Calculated properties

With r2SCAN+rVV10, we obtain for WNbSeTe3 [P3m1] a density of electronic states g(E) within roughly 0.4 eV on either side of the Fermi level of 0.460 states/eV per atom.
With LDA, we obtain for WOBr4 [I4] a calculated energy band gap of 1.0 eV.
With HSE06, we obtain for SrSnS2 [Amm2] (remark: doubtful: it includes the strain energy of another functional's geometry) a formation energy of -1.3 eV per atom.
Calculations on the Pd-In compound PdIn5 [P4/mmm] (uniaxial strain ∥ [110]: +1.5%) with HSE06 yield a calculated energy band gap of 0.0 eV.